Computed values

HfZrPdS6 (space group P1), +2% biaxial strain in the (010) plane, other dimensions held
functional: HSE06+D3
computed lowest direct bandgap: 1.786 eV
E_strained − E_unstrained: 9.261 meV per atom
mean in-plane stress (negative in compression): 3.519 GPa